Relaxed structures from a DFT study of a recoiling As atom in AlAs (F-43m); bonded to 4 Al, 144-atom cell at 0 K, 54° from pointing at a bonded neighbour, on a line that passes 1.4 Å from the As atom 3.8 Å ahead

They can include metastable forms, forms that only their symmetry keeps from distorting, and reference structures, such as a clean host or a free molecule. Many lattices were held, and may come from another functional. Learned potentials proposed many of the starting structures, and made any amorphous part.

A supercell after a recoil (72 Al and 72 As atoms), relaxed in r2SCAN:
144
Lattice="11.3525 -8.5144 -8.5144 11.3525 -8.5144 8.5144 -11.3525 -8.5144 8.5144" pbc="T T T"
As 9.991 -9.893 -6.981
Al 11.489 -11.272 -5.587
Al 8.579 -8.466 -5.573
As 15.697 -12.68 -4.151
As 7.163 -9.898 -4.163
As 12.901 -9.855 -4.169
As 10.092 -12.666 -4.147
Al 5.726 -14.173 -2.769
Al 11.549 -14.053 -2.724
Al 17.108 -14.051 -2.681
Al 8.591 -11.306 -2.748
Al 14.528 -11.027 -2.721
Al 5.754 -8.478 -2.736
As 4.32 -15.625 -1.375
As 4.354 -4.172 -1.374
As 10.155 -15.497 -1.264
As 15.692 -15.542 -1.315
As 7.171 -12.758 -1.348
As 13.007 -12.567 -1.349
As 4.339 -9.896 -1.312
As 10.001 -9.893 -1.331
As 7.175 -7.057 -1.328
Al -0.008 -16.95 0.106
Al 5.767 -17.008 0.067
Al 11.477 -16.993 0.14
Al 17.099 -16.976 0.098
Al 2.926 -14.162 0.058
Al 8.604 -14.155 0.091
Al 14.271 -14.114 0.095
Al 0.095 -11.318 0.103
Al 5.76 -11.33 0.095
Al 11.427 -11.317 0.07
Al 2.927 -8.478 0.118
Al 8.584 -8.48 0.098
Al 0.103 -5.627 0.078
Al 5.74 -5.621 0.061
Al 2.914 -2.784 0.064
As 4.346 -18.415 1.485
As 9.973 -18.392 1.505
As 15.697 -18.408 1.52
As 1.511 -15.585 1.469
As 7.162 -15.573 1.491
As 12.865 -15.55 1.536
As 18.509 -15.553 1.522
As -1.266 -12.798 1.511
As 4.34 -12.762 1.507
As 10.001 -12.73 1.51
As 1.52 -9.911 1.531
As 7.16 -9.892 1.526
As 12.806 -9.929 1.529
As -1.278 -7.052 1.504
As 4.338 -7.026 1.518
As 1.514 -4.201 1.497
As 15.632 -12.725 1.579
Al 5.764 -19.856 2.889
Al 11.368 -19.799 2.942
Al 17.104 -19.835 2.932
Al 2.926 -16.977 2.886
Al 8.518 -17.017 2.935
Al 14.287 -16.976 2.937
Al 0.127 -14.202 2.936
Al 5.755 -14.179 2.938
Al 11.326 -14.235 2.935
Al 17.105 -14.141 2.947
Al 2.933 -11.344 2.946
Al 8.579 -11.318 2.943
Al 5.748 -8.446 2.949
Al 2.925 -5.599 2.946
Al -2.611 -5.536 2.874
Al 13.995 -11.527 2.964
Al -2.592 -11.39 2.987
Al 0.129 -8.478 2.953
As -4.504 -9.041 3.579
As 15.673 -21.246 4.348
As 12.86 -18.411 4.327
As -4.154 -12.725 4.34
As 9.948 -21.213 4.382
As 7.108 -18.443 4.358
As -1.331 -15.58 4.354
As 4.335 -15.613 4.351
As 9.932 -15.641 4.369
As 15.694 -15.564 4.368
As 12.671 -12.889 4.434
As 1.54 -12.788 4.373
As 7.154 -12.749 4.36
As -1.227 -9.912 4.404
As 4.337 -9.893 4.354
As 9.979 -9.892 4.371
As 1.528 -7.029 4.364
As 7.147 -7.002 4.384
As -3.869 -6.872 4.461
Al 11.449 -17.003 5.748
Al -5.587 -11.228 5.671
Al 11.365 -22.634 5.789
Al 8.505 -19.822 5.827
Al 14.269 -19.817 5.773
Al 5.474 -17.268 5.788
Al 0.096 -16.996 5.768
Al -2.749 -14.156 5.771
Al 2.93 -14.229 5.805
Al 8.482 -14.247 5.786
Al 14.269 -14.165 5.794
Al 0.161 -11.353 5.803
Al 11.336 -11.356 5.802
Al 5.741 -11.319 5.781
Al 2.935 -8.463 5.784
Al 8.563 -8.445 5.779
Al -2.579 -8.441 5.851
As 9.915 -24.009 7.215
As 12.85 -21.245 7.177
As 10.047 -18.425 7.158
As 1.616 -15.753 7.231
As 7.014 -15.741 7.173
As 12.859 -15.593 7.198
As -1.278 -12.789 7.191
As 4.34 -12.757 7.203
As 9.922 -12.802 7.207
As -4.133 -9.87 7.153
As 1.535 -9.894 7.217
As 7.161 -9.888 7.193
As 12.733 -9.906 7.23
As 6.958 -21.002 7.349
Al 8.687 -16.927 8.527
Al 8.477 -22.547 8.627
Al 0.15 -14.25 8.605
Al 5.769 -14.184 8.61
Al -2.734 -11.339 8.573
Al 2.93 -11.327 8.631
Al 8.572 -11.311 8.615
Al 3.154 -17.272 8.651
Al 5.353 -19.37 8.863
As 7.512 -18.527 9.923
As -1.352 -15.576 10.031
As 4.129 -15.389 9.957
As -4.167 -12.744 9.988
As 1.425 -12.692 10.027
As 7.176 -12.746 10.03
Al 4.791 -17.433 10.962
Al -2.77 -14.142 11.449
Al 0.044 -16.996 11.452
Al 2.795 -14.071 11.487
As 3.92 -18.618 12.933
As 1.415 -15.543 12.881
Al 2.761 -16.995 14.315
